Computed values

## HfS2 [P63mc, no. 186]
r2SCAN+D4 results
G-modulus: 22 GPa
elastic modulus: 53 GPa

## Ca4RuO6 [R-3c, no. 167]
r2SCAN meta-GGA results
G-modulus: 60 GPa
elastic modulus: 153 GPa

## ScHfCu2As3 [R3m]
r2SCAN meta-GGA results
G-modulus: 51 GPa
elastic modulus: 133 GPa

## Zn2SiO4-V [Imma, no. 74]
r2SCAN meta-GGA results
G-modulus: 75 GPa
elastic modulus: 198 GPa

## Ta4S [P4/nmm, no. 129]
r2SCAN+rVV10 results
G-modulus: 69 GPa
elastic modulus: 172 GPa

## NaSrRu3As3 [P4/nmm, no. 129]
r2SCAN+rVV10 results
G-modulus: 39 GPa
elastic modulus: 101 GPa

## Pt3Sn2 [Cmcm]
r2SCAN meta-GGA results
G-modulus: 42 GPa
elastic modulus: 115 GPa

## CuBe5O6 [P42/mmc, no. 131]
r2SCAN+U results
G-modulus: 107 GPa
elastic modulus: 275 GPa

## ZrTiSi [P4/nmm, no. 129]
r2SCAN meta-GGA results
G-modulus: 77 GPa
elastic modulus: 194 GPa

## La5Zn3P3O5Br2 [P4/nmm, no. 129]
r2SCAN meta-GGA results
G-modulus: 33 GPa
elastic modulus: 80 GPa

## Na3YBr6 [P21/c, no. 14]
r2SCAN meta-GGA results
G-modulus: 9 GPa
elastic modulus: 23 GPa

## NiCuZnAl [F-43m, no. 216]
r2SCAN meta-GGA results
G-modulus: 56 GPa
elastic modulus: 150 GPa

## BaSrTcO5 [Pnma, no. 62]
r2SCAN meta-GGA results
G-modulus: 45 GPa
elastic modulus: 116 GPa

## CoAsO4 [P3121, no. 152]
r2SCAN+U results
G-modulus: 11 GPa
elastic modulus: 30 GPa

## CsSr2LaRu4Ir4Si4As4 [P4mm, no. 99]
r2SCAN meta-GGA results
G-modulus: 56 GPa
elastic modulus: 138 GPa

## Zr3TaN4 [P4/mmm, no. 123]
r2SCAN meta-GGA results
G-modulus: 153 GPa
elastic modulus: 389 GPa

## CrNiP2 [P63/mmc, no. 194]
r2SCAN meta-GGA results
G-modulus: 88 GPa
elastic modulus: 216 GPa

## NiSnF8 [C2/m, no. 12]
r2SCAN+rVV10 results
G-modulus: 21 GPa
elastic modulus: 53 GPa

## Li2MgB4C4 [P2/c, no. 13]
r2SCAN+rVV10 results
G-modulus: 123 GPa
elastic modulus: 295 GPa

## Ni13Si3 [Im-3m, no. 229]
r2SCAN meta-GGA results
G-modulus: 103 GPa
elastic modulus: 269 GPa

## ScGe2 [Cmcm, no. 63]
r2SCAN+rVV10 results
G-modulus: 63 GPa
elastic modulus: 153 GPa

## Ti2SiC [P63/mmc, no. 194]
r2SCAN meta-GGA results
G-modulus: 129 GPa
elastic modulus: 311 GPa

## Ag2O [Ibam, no. 72]
r2SCAN meta-GGA results
G-modulus: 7 GPa
elastic modulus: 19 GPa

## Pt6Cu3H [Pmmn, no. 59]
r2SCAN meta-GGA results
G-modulus: 51 GPa
elastic modulus: 143 GPa

## YHf3TiRu5 [R3m, no. 160]
r2SCAN meta-GGA results
G-modulus: 90 GPa
elastic modulus: 234 GPa

## KNiIn4 [Cmcm, no. 63]
r2SCAN meta-GGA results
G-modulus: 25 GPa
elastic modulus: 62 GPa

## BaPb3S4 [Pm-3m]
r2SCAN+rVV10 results
G-modulus: 29 GPa
elastic modulus: 74 GPa

## Ca7YCr7SiO32 [I222, no. 23]
r2SCAN+U results
G-modulus: 33 GPa
elastic modulus: 88 GPa

## Na2Sr4Zn5Si5 [R3m, no. 160]
r2SCAN+rVV10 results
G-modulus: 38 GPa
elastic modulus: 87 GPa

## In2AsTe [P-3m1, no. 164]
r2SCAN+rVV10 results
G-modulus: 17 GPa
elastic modulus: 43 GPa

## Ca3Ir4Ge13 [Pm-3n, no. 223]
r2SCAN meta-GGA results
G-modulus: 61 GPa
elastic modulus: 154 GPa

## Pa2SnO6 [P-1, no. 2]
r2SCAN+rVV10 results
G-modulus: 51 GPa
elastic modulus: 133 GPa